Compound; Symmetry; Case; Theory; Remark; Result
NbBiSn2O6; R3; uniaxial [11-20] strain of +4.5%, laterally clamped; HSE06 hybrid DFT; doubtful; electron effective mass 1.57 mₑ
AlGaSe3; Cmc21; (010) biaxial strain, ε∥ = +2.4%, ε⊥ = 0; HSE06+D3(BJ); -; computed bandgap 2.37 eV
C2N2Se; Cmce; at p = 4 GPa; rVV10; without LO-TO splitting; maximum zone-center phonon frequency (no LO-TO splitting) 2205 cm-1
SnZnAu2S4; I-42m; -; HSE06 hybrid DFT; -; computed Eg (direct) 0.319 eV
VTaSi2As2; P4mm; (110) biaxial strain, ε∥ = +3.6%, ε⊥ = 0; HSE06 hybrid DFT; -; computed bandgap 0.00 eV
Pd7V3; C2/m; AFM stacking of FM (010) layers; DFT (PBEsol); -; magnetization M 0.00 Bohr magnetons per atom
ZnMg3S4; P-43m; -; DFT-LDA; -; computed Eg (direct) 2.703 eV
SnCdCu2Se4; C2; -; LDA+U; -; near-Fermi-level density of states (DOS, window half-width ≈ 0.4 eV) 0.453 states/eV per atom
Sn4Ti6Zr; R-3m; -; PET-MAD-S 1.6 (machine-learned potential); without LO-TO splitting; maximum zone-center phonon frequency (no LO-TO splitting) 274 cm-1
Al2Ir2Fe2MnTi; Fmm2; -; PBEsol+DMFT; -; "largest long-lived d-shell local moment in the paramagnetic state 3.072 Bohr magnetons; largest instantaneous d-shell moment m_inst 3.339 Bohr magnetons"
C18H16Cl2N4O2S2; P-1; -; HSE06+BSE; -; "lowest direct exciton binding energy 1.656 eV; excitation energy of the lowest-lying bright excitonic state 2.908 eV"
Ni3Rh2; Immm; +1.5% (001) biaxial strain; BEEF-vdW; doubtful; largest atomic spin magnetic moment 0.715 Bohr magnetons
Hg2Cs2Te3; C2/m; -; WC; doubtful: it includes the strain energy of another functional's geometry; formation energy from the elements -0.66 eV atom⁻¹
orthorhombic In2Ba2O5; -; -; r2SCAN meta-GGA; -; maximum first-shell bond length around barium 2.883 angstrom
YLuBi2; P4/mmm; -; HSE06 hybrid DFT; -; formation energy from the elements -1.05 eV atom⁻¹
PdFr2F5; P4/mmm; +1% (001) biaxial strain; r2SCAN meta-GGA; -; "cell parameter a 6.611 angstrom; unit cell dimension c 4.312 angstrom; mass density 5.705 g/cm³; ⟨dNN⟩ 2.300 angstrom; min. Pd–1NN distance 1.969 angstrom; maximum first-shell bond length around palladium 2.156 angstrom"
ZnYIn; P-62m; -; mBEEF; -; computed bandgap 0.00 eV
Mo8V3Ti; P-4m2; -; r2SCAN meta-GGA; -; formation energy from the elements 0.26 eV atom⁻¹
LiNaCs4B2P4; Cm; -; v2-sregTM; -; "orientationally averaged effective hole mass (harmonic average) 1.328 mₑ; median photon energy hν for optical transitions 4.192 eV"
YIn3Sc2N6; P3m1; -; DFT (PBEsol); -; formation energy from the elements -0.92 eV atom⁻¹
Al4Nb2Lu; I4/mmm; -; HSEsol; -; atomic volume 17.8 A^3/atom
Ta4RhFe3; P4/mmm; -; DFT (PBEsol); -; "cell parameter a 4.321 angstrom; unit cell dimension c 6.179 angstrom; mass density 14.31 g/cm³; ⟨dNN⟩ 2.642 angstrom; min. Fe–1NN distance 2.628 angstrom; maximum first-shell bond length around iron 2.685 angstrom"
AgZrHfMg; P4mm; -; optB88-vdW; -; computed bandgap 0.00 eV
Zn2MgO3; P3m1; -; DFT (PBEsol); -; atomic volume 11.8 A^3/atom